Relaxed structures from a DFT study of Mg on Si's site next to vanadium (V, which isn't a vacancy) on Si's site in SiC (P63mc); 4H polytype

They can include metastable forms, forms that only their symmetry keeps from distorting, and reference structures, such as a clean host or a free molecule. Many lattices were held, and may come from another functional. Learned potentials proposed many of the starting structures, and made any amorphous part.

A supercell with the defect (48 C, 1 Mg, 46 Si and 1 V atoms, charge +1, net moment 2 μB), relaxed in r2SCAN:
96
Lattice="9.2337 5.3311 0 -9.2337 5.3311 0 0 5.3311 10.0772" pbc="T T T"
Si 1.571 2.661 0.009
Si 4.609 2.674 0.01
Si -6.164 5.335 0.004
Si 3.074 5.33 0
Si 6.134 5.31 0.009
Si 0.005 5.36 0.013
Si -1.541 8.001 0.001
Si 1.526 7.999 0.013
Si 0.02 10.637 0.011
C 1.547 2.663 1.892
C -6.156 5.329 1.889
C -3.08 5.331 1.879
C 0.001 5.337 1.895
C 3.076 5.329 1.887
C 6.151 5.325 1.894
C -4.617 7.996 1.894
C -1.539 7.997 1.891
C 1.537 7.994 1.897
C 4.611 7.996 1.875
C 0.005 10.656 1.897
C -1.531 2.662 2.07
Si 0.019 1.767 2.534
Si -4.617 4.441 2.513
Si 1.541 4.441 2.52
Si 4.611 4.44 2.52
Si -1.538 4.458 2.524
Si -6.153 7.104 2.521
Si -3.077 7.111 2.519
Si -0.001 7.112 2.526
Si 3.075 7.104 2.517
Si 6.142 7.1 2.515
Si -1.537 9.771 2.521
Si 1.543 9.769 2.526
C 1.544 4.44 4.411
C -1.537 4.452 4.426
C -6.155 7.104 4.411
C -3.075 7.108 4.416
C 0.003 7.109 4.419
C 3.082 7.105 4.408
C 6.151 7.11 4.419
C -4.619 9.773 4.412
C -1.536 9.772 4.419
C 1.543 9.771 4.416
C 4.617 9.772 4.406
C 0.014 12.435 4.43
Si -3.083 5.331 5.031
Si 0.008 5.332 5.033
Si 3.077 5.332 5.037
Si -7.689 7.997 5.04
Si -4.619 7.996 5.012
Si -1.537 7.995 5.039
Si 1.546 7.995 5.031
Si 4.611 8.001 5.034
Si 7.701 7.999 5.029
Si -3.079 10.663 5.013
Si 0.007 10.662 5.036
Si 3.08 10.66 5.035
C 0.015 5.319 6.915
C -4.671 7.968 6.908
C 1.557 7.99 6.913
C 4.615 8.003 6.919
C -6.156 10.663 6.928
C -3.079 10.728 6.908
C 0.003 10.67 6.917
C 3.077 10.657 6.924
C 6.149 10.655 6.914
C -1.534 13.333 6.922
C 1.536 13.327 6.925
C -1.494 7.97 6.957
Si -1.53 6.172 7.546
V -3.12 8.912 7.54
Si 0.046 8.901 7.548
Si 1.538 6.221 7.554
Si -6.183 8.896 7.569
Si 3.082 8.886 7.556
Si 6.155 8.88 7.552
Si 4.613 11.528 7.559
Si -4.639 11.572 7.566
Si -1.519 11.568 7.559
Si 1.542 11.554 7.554
Si 0.003 14.212 7.556
C -1.533 5.988 9.389
C 3.1 8.895 9.449
C 6.146 8.868 9.448
C -3.273 8.998 9.358
C 0.204 8.997 9.389
C 1.548 11.566 9.449
C 1.536 6.22 9.451
C -6.196 8.888 9.456
C -4.639 11.583 9.454
C -1.541 11.556 9.451
C 4.613 11.551 9.451
C 0.002 14.193 9.452
Mg -1.553 8.005 9.997
Si -3.103 10.711 10.063
Si 4.562 13.326 10.064

A supercell with the defect (48 C, 1 Mg, 46 Si and 1 V atoms, charge +1, net moment 2 μB), relaxed in HSE06:
96
Lattice="9.2337 5.3311 0 -9.2337 5.3311 0 0 5.3311 10.0772" pbc="T T T"
Si 1.578 2.658 0.011
Si 4.61 2.675 0.008
Si -6.163 5.334 0.003
Si 3.073 5.33 0
Si 6.13 5.307 0.012
Si 0.006 5.367 0.015
Si -1.541 8.002 0.001
Si 1.526 7.998 0.011
Si 0.025 10.633 0.013
C 1.548 2.663 1.893
C -6.156 5.329 1.89
C -3.08 5.33 1.877
C 0.002 5.337 1.896
C 3.076 5.329 1.887
C 6.151 5.324 1.895
C -4.616 7.996 1.895
C -1.539 7.997 1.891
C 1.537 7.994 1.897
C 4.612 7.996 1.873
C 0.006 10.655 1.898
C -1.529 2.66 2.073
Si 0.024 1.764 2.537
Si -4.617 4.44 2.512
Si 1.542 4.441 2.52
Si 4.61 4.439 2.521
Si -1.537 4.462 2.525
Si -6.151 7.103 2.522
Si -3.076 7.11 2.518
Si 0 7.113 2.528
Si 3.076 7.104 2.517
Si 6.139 7.097 2.518
Si -1.536 9.771 2.522
Si 1.545 9.768 2.527
C 1.544 4.439 4.412
C -1.537 4.451 4.425
C -6.154 7.103 4.412
C -3.075 7.107 4.416
C 0.002 7.109 4.42
C 3.082 7.104 4.408
C 6.152 7.109 4.418
C -4.619 9.772 4.412
C -1.536 9.772 4.419
C 1.543 9.77 4.417
C 4.618 9.771 4.406
C 0.015 12.434 4.43
Si -3.083 5.33 5.031
Si 0.009 5.331 5.033
Si 3.077 5.332 5.036
Si -7.688 7.997 5.04
Si -4.619 7.996 5.011
Si -1.537 7.996 5.039
Si 1.547 7.995 5.031
Si 4.612 7.999 5.034
Si 7.701 7.998 5.028
Si -3.079 10.662 5.012
Si 0.007 10.662 5.036
Si 3.081 10.659 5.035
C 0.014 5.319 6.915
C -4.665 7.973 6.91
C 1.557 7.991 6.913
C 4.615 8.002 6.92
C -6.158 10.664 6.928
C -3.081 10.72 6.91
C 0.003 10.67 6.917
C 3.078 10.658 6.924
C 6.149 10.654 6.915
C -1.535 13.332 6.922
C 1.537 13.327 6.925
C -1.5 7.974 6.961
Si -1.53 6.173 7.541
V -3.123 8.913 7.542
Si 0.045 8.901 7.542
Si 1.537 6.222 7.554
Si -6.184 8.898 7.57
Si 3.083 8.886 7.556
Si 6.155 8.88 7.552
Si 4.614 11.528 7.56
Si -4.641 11.572 7.567
Si -1.519 11.567 7.56
Si 1.543 11.555 7.554
Si 0.003 14.211 7.556
C -3.281 9.003 9.344
C -1.532 5.982 9.389
C 3.1 8.896 9.449
C 6.147 8.869 9.448
C 0.211 9 9.389
C 1.547 11.565 9.449
C 1.536 6.221 9.451
C -6.198 8.889 9.456
C -4.641 11.585 9.455
C -1.542 11.557 9.451
C 4.612 11.552 9.451
C 0.002 14.193 9.452
Mg -1.561 8.01 9.99
Si -3.106 10.716 10.06
Si 4.557 13.325 10.061

A supercell with the defect (48 C, 1 Mg, 46 Si and 1 V atoms, charge +1, net moment 2 μB), relaxed in PBEsol:
96
Lattice="9.2337 5.3311 0 -9.2337 5.3311 0 0 5.3311 10.0772" pbc="T T T"
Si 1.567 2.662 0.007
Si 4.608 2.673 0.011
Si -6.164 5.335 0.005
Si 3.073 5.33 0
Si 6.137 5.31 0.008
Si 0.005 5.358 0.012
Si -1.542 8.002 0.001
Si 1.526 8 0.015
Si 0.016 10.64 0.01
C 1.547 2.663 1.893
C -6.156 5.329 1.89
C -3.08 5.331 1.879
C 0.002 5.338 1.896
C 3.076 5.329 1.887
C 6.151 5.323 1.895
C -4.617 7.996 1.895
C -1.54 7.997 1.891
C 1.537 7.995 1.898
C 4.612 7.996 1.875
C 0.006 10.655 1.898
C -1.533 2.663 2.068
Si 0.016 1.769 2.533
Si -4.617 4.44 2.513
Si 1.54 4.441 2.52
Si 4.61 4.44 2.521
Si -1.538 4.456 2.524
Si -6.153 7.104 2.522
Si -3.076 7.11 2.519
Si -0.001 7.112 2.527
Si 3.075 7.104 2.517
Si 6.143 7.101 2.514
Si -1.537 9.771 2.521
Si 1.543 9.77 2.527
C 1.544 4.44 4.411
C -1.537 4.453 4.427
C -6.154 7.104 4.412
C -3.075 7.108 4.415
C 0.002 7.11 4.419
C 3.081 7.104 4.407
C 6.151 7.109 4.42
C -4.619 9.773 4.412
C -1.536 9.772 4.418
C 1.543 9.771 4.416
C 4.617 9.772 4.405
C 0.015 12.436 4.431
Si -3.083 5.332 5.03
Si 0.008 5.333 5.033
Si 3.078 5.332 5.037
Si -7.688 7.998 5.04
Si -4.617 7.997 5.013
Si -1.538 7.996 5.042
Si 1.545 7.995 5.031
Si 4.611 8 5.034
Si 7.701 8 5.025
Si -3.079 10.661 5.013
Si 0.007 10.662 5.036
Si 3.08 10.66 5.036
C 0.015 5.32 6.915
C -4.665 7.969 6.91
C 1.557 7.989 6.912
C 4.615 8.001 6.919
C -6.156 10.663 6.928
C -3.077 10.723 6.909
C 0.003 10.671 6.915
C 3.078 10.656 6.924
C 6.148 10.654 6.912
C -1.533 13.333 6.92
C 1.538 13.328 6.926
C -1.498 7.973 6.957
Si -1.531 6.172 7.55
V -3.118 8.911 7.534
Si 1.538 6.221 7.554
Si -6.179 8.897 7.57
Si 0.045 8.902 7.552
Si 3.081 8.885 7.557
Si 6.155 8.881 7.552
Si 4.614 11.528 7.56
Si -4.637 11.569 7.566
Si -1.518 11.567 7.558
Si 1.543 11.554 7.555
Si 0.003 14.213 7.557
C -3.278 9.001 9.347
C -1.535 5.99 9.388
C 3.101 8.894 9.449
C 6.145 8.865 9.447
C 0.201 8.997 9.389
C 1.549 11.568 9.449
C 1.537 6.22 9.45
C -6.195 8.888 9.457
C 4.613 11.55 9.451
C -4.639 11.581 9.454
C -1.54 11.557 9.45
C 0.003 14.193 9.451
Mg -1.553 8.004 9.996
Si -3.102 10.712 10.063
Si 4.562 13.324 10.065

A supercell with the defect (48 C, 1 Mg, 46 Si and 1 V atoms, charge +1, net moment 2 μB), relaxed in RPBE:
96
Lattice="9.2337 5.3311 0 -9.2337 5.3311 0 0 5.3311 10.0772" pbc="T T T"
Si 1.568 2.662 0.007
Si 4.608 2.674 0.011
Si -6.164 5.335 0.004
Si 3.073 5.33 0
Si 6.136 5.31 0.008
Si 0.005 5.358 0.012
Si -1.542 8.002 0.001
Si 1.526 8 0.014
Si 0.018 10.639 0.01
C 1.547 2.663 1.892
C -6.156 5.329 1.89
C -3.079 5.331 1.88
C 0.002 5.337 1.895
C 3.076 5.329 1.887
C 6.151 5.324 1.894
C -4.617 7.996 1.896
C -1.54 7.997 1.891
C 1.537 7.994 1.898
C 4.611 7.996 1.876
C 0.005 10.656 1.897
C -1.533 2.663 2.07
Si 0.017 1.768 2.533
Si -4.617 4.44 2.513
Si 1.541 4.441 2.52
Si 4.611 4.44 2.521
Si -1.538 4.457 2.524
Si -6.153 7.104 2.521
Si -3.076 7.111 2.52
Si -0.001 7.112 2.527
Si 3.075 7.104 2.518
Si 6.142 7.101 2.515
Si -1.537 9.771 2.522
Si 1.543 9.77 2.527
C 1.544 4.44 4.411
C -1.537 4.453 4.427
C -6.155 7.103 4.411
C -3.075 7.109 4.416
C 0.003 7.109 4.418
C 3.082 7.104 4.408
C 6.151 7.11 4.419
C -4.619 9.773 4.412
C -1.536 9.771 4.418
C 1.543 9.771 4.416
C 4.617 9.772 4.405
C 0.014 12.435 4.431
Si -3.083 5.332 5.03
Si 0.009 5.333 5.032
Si 3.078 5.332 5.037
Si -7.688 7.998 5.04
Si -4.619 7.996 5.012
Si -1.536 7.995 5.041
Si 1.546 7.995 5.03
Si 4.611 8.001 5.033
Si 7.701 8 5.025
Si -3.079 10.663 5.012
Si 0.007 10.662 5.036
Si 3.08 10.659 5.035
C 0.016 5.319 6.914
C -4.672 7.965 6.907
C 1.558 7.989 6.912
C 4.615 8.003 6.919
C -6.155 10.663 6.928
C -3.077 10.731 6.907
C 0.002 10.67 6.916
C 3.076 10.655 6.924
C 6.148 10.655 6.913
C -1.533 13.335 6.92
C 1.536 13.327 6.925
C -1.492 7.969 6.955
Si -1.53 6.172 7.548
V -3.118 8.911 7.537
Si 1.539 6.221 7.554
Si -6.182 8.895 7.57
Si 0.046 8.901 7.551
Si 3.081 8.885 7.557
Si 6.155 8.881 7.552
Si 4.612 11.527 7.559
Si -4.637 11.571 7.566
Si -1.518 11.569 7.558
Si 1.542 11.553 7.555
Si 0.003 14.213 7.557
C -1.535 5.99 9.389
C 1.536 6.22 9.45
C 3.101 8.895 9.448
C 6.145 8.866 9.447
C -3.274 9 9.358
C 0.201 8.996 9.389
C 1.549 11.568 9.449
C -6.195 8.888 9.456
C -4.64 11.582 9.454
C -1.541 11.556 9.45
C 4.613 11.55 9.45
C 0.003 14.193 9.451
Mg -1.551 8.004 10
Si -3.102 10.713 10.065
Si 4.562 13.324 10.066
